Calculated properties

1. Hf₆PtZn₅ in Immm, No. 71: r²SCAN mean imaginary part of the interband dielectric function from 800 to 2500 nm 37
2. Ba2Pd2Au15 in R-3m: r²SCAN mean imaginary part of the interband dielectric function from 800 to 2500 nm 30